Calculated properties

Task: estimate the DFT-r2SCAN result for Cr3CAs [I4/mcm].
Answer: net magnetization 0.01 μB/atom